DFT results

At the HSE06-D3(BJ)//r²SCAN+rVV10 level, the reaction O-Cu(dmap)* + N2H4 → O-Cu(NHNH2)* + Hdmap (co-reactant's ligand exchange; following O-H* + Cu(dmap)2 → O-Cu(dmap)* + Hdmap; the grafted Cu is bonded to one O and one OH of the surface; dmap = 1-dimethylamino-2-propoxo) on α-cristobalite SiO2(101) with 4.9 single silanols per nm² (1.63 nm² cell) (remark: r2SCAN+rVV10 missed its lab check on barriers; a lower path may exist; the reference surface relaxed to a lower form) shows an activation barrier relative to the adsorbed state of 1.24 eV, an apparent activation energy (TS relative to the separated reactants) of 0.33 eV, a reverse activation energy from the adsorbed products of 0.26 eV and an overall activation energy, largest rise from any state to a later one, with desorption included of 1.99 eV.